r²SCAN+D3(BJ) predicts that monoclinic RuO₄ (ruthenium tetraoxide) in C2/c (+2% biaxial strain in the (001) plane) (remark: doubtful) has a lattice constant c of 8.220 Å, a ⟨d_NN⟩ of 1.689 Å, a minimum first-shell coordination distance d_min of O of 1.688 Å, a longest O bond length in the first coordination shell of 1.689 Å and a relative change in the (001) interplanar spacing of -0.960 %. DFT-LDA gives trigonal Cd₃MgS₆Zn₂ in P3m1 (-2% biaxial strain in the (11-20) plane) a calculated smallest valence-to-conduction band gap at the same k-point of 1.401 eV. GW (G0W0@r²SCAN) predicts that orthorhombic BaLa₂O₄ in Cmcm has a calculated smallest valence-to-conduction band gap at the same k-point of 3.956 eV. r²SCAN+D3(BJ) predicts that LuCuP2Se6 in P-31c has an electron effective mass m* of 0.78 m_e. DFT (r2SCAN) gives Mg2SiO4 in Cmc21 an electron effective mass m* of 0.39 m_e. r²SCAN+rVV10 gives orthorhombic Pt₂TaW₃ in Cmmm an average volume per atom of 15.7 Å³ per atom. PET-OMAD-S (machine-learned potential) gives Cs2SiAsP in Ima2 a lowest q = 0 optical phonon frequency ν_opt (minus sign if imaginary) of 32.47 cm⁻¹. v2-sregTM predicts that monoclinic Ag₂SbSe₄Sn in P2/m (-3.6% biaxial strain in the (001) plane, other dimensions held) has a mean density of states in a window of roughly ±0.2 eV centred on E_F of 0.193 states/eV per atom. DFT (PBEsol) gives tetragonal Pb₄SSe₂Te in I4̄m2 an average volume per atom of 29.1 Å³ per atom. hybrid DFT (HSE06) predicts that WRh7 in Fm-3m (remark: doubtful: it includes the strain energy of another functional's geometry) has a formation energy of -0.14 eV/atom. DFT (r2SCAN) gives Pb2Zn3SeTe4 in Immm a calculated electronic band gap of 0.00 eV. PET-OMAD-S (machine-learned potential) predicts that monoclinic C₄Sn₃ in C2/m has an average volume per atom of 14.5 Å³ per atom. PET-OMat-S (machine-learned potential) gives tetragonal AuPt₅ in P4/mmm a compression modulus of 217 GPa. DFT (r2SCAN) predicts that MgNi2O3 in Immm (remark: not the ground state) has an average volume per atom of 9.2 Å³ per atom. DFT (r2SCAN) predicts that tetragonal Ba₂BiN₄V in P4mm (at 8 GPa) has a unit-cell parameter a of 4.002 Å, a lattice constant c of 8.337 Å, a D_calc of 7.344 g cm⁻³, a ⟨d_NN⟩ of 2.169 Å, a minimum first-shell coordination distance d_min of Bi of 2.243 Å and a longest Bi bond length in the first coordination shell of 2.343 Å. hybrid DFT (HSE06) predicts that Ta3MoO8 in I4/mmm has an average volume per atom of 10.1 Å³ per atom.